PET-OMAD-S (machine-learned potential) run on V5B2C in I4/mcm, neutral B vacancy, 32-atom cell, from the pure elements finished: defect formation enthalpy ΔH_f = 3.15 eV
LDA run on CaTlTeI in R3m, no. 160, neutral tellurium-site vacancy, 28-atom cell, μ_i = μ_i(pure element) (remark: doubtful: it includes the strain energy of another functional's geometry) finished: defect formation enthalpy ΔH_f = 3.11 eV
PBEsol run on TaNbC2 in P-1, no. 2, neutral niobium-site vacancy (site 1 of 2), 32-atom cell, μ_i = μ_i(pure element) finished: defect formation enthalpy ΔH_f = 4.84 eV
r2SCAN+rVV10 run on Tl2MnSnTe4 in I-42m, no. 121, neutral manganese-site vacancy, 32-atom cell, μ_i = μ_i(pure element) (remark: not the ground state) finished: defect formation enthalpy ΔH_f = 2.56 eV